Formula; Space group; System; Functional; Remark; Magnetic moment [μB/atom]
Co2RhSc3; P4/mmm; (101) face, 11.8 Å thick film; HSE; -; 0.20
Ni7Pd5; -; (100)-oriented film, approximately 12 Å in thickness, {10-12}-oriented with respect to the parent hexagonal axes; r²SCAN; -; 0.64
CoPd2; C2/m; (001) surface, 5.9 Å film; r²SCAN; doubtful: this method may have relaxed the cell to another structure than the given one; 0.95
Co2Rh; P4/nmm; (100) face, 5.2 Å thick film; GGA-PBEsol; -; 1.42
Co3Ni; Pmmn; -; GGA-PBEsol; -; 1.37
AgNiO2; C2/c; (001) face, 7.4 Å thick film; r²SCAN; -; 0.25
Co5FePt4; Amm2; -; r²SCAN; -; 1.44
CoMn; Pmma; (100) face, 5.8 Å thick film; r²SCAN; -; 2.77